First-principles data

When Zr₂AlIn (No. 139) (same cell size and shape as Zr₂ZnIn) is calculated with hybrid DFT (HSE06), the density of states within about 0.2 eV of the Fermi energy is 0.533 states/eV per atom and the average band velocity magnitude at EF is 5.681 10⁵ m/s. When Ti₂C (No. 63) is calculated with vdW-DF-cx, the density of states within about 0.2 eV of the Fermi energy is 0.520 states/eV per atom. When Pt₂Si (No. 225) is calculated with hybrid DFT (HSE06), the density of states within about 0.2 eV of the Fermi energy is 0.446 states/eV per atom and the average band velocity magnitude at EF is 5.853 10⁵ m/s. When Sn2PbSi5 (P-42m) (-0.75% uniaxial strain along [001]) is calculated with DFT-PBEsol, the density of states within about 0.2 eV of the Fermi energy is 0.025 states/eV per atom, the strain energy per atom is 0.318 meV per atom and the uniaxial stress (tension positive) is -0.527 GPa. When Zr₂MoPd (No. 123) is calculated with MS-PBEl, the density of states within about 0.2 eV of the Fermi energy is 0.645 states/eV per atom and the average band velocity magnitude at EF is 3.884 10⁵ m/s. We ran AM05 on gamma-MoC (P-6m2) (+3% biaxial strain in the (10-10) plane, other dimensions held) and found that its density of states within about 0.2 eV of the Fermi energy is 0.233 states/eV per atom and its average band velocity magnitude at EF is 5.102 10⁵ m/s. When WN (No. 186) is calculated with DFT (r2SCAN), the density of states within about 0.2 eV of the Fermi energy is 0.668 states/eV per atom, the average band velocity magnitude at EF is 4.058 10⁵ m/s, the intraband plasma frequency ωp (isotropic average) is 5.462 eV, the bare in-plane plasma frequency ωp,ab is 4.785 eV, the intraband plasma energy for polarisation parallel to the c axis is 6.610 eV and the (ρλ)_avg over directions is 7.844 10⁻¹⁶ Ω m². When BaZn₄GeSi₂ (No. 123) is calculated with hybrid DFT (HSE06), the density of states within about 0.2 eV of the Fermi energy is 0.131 states/eV per atom.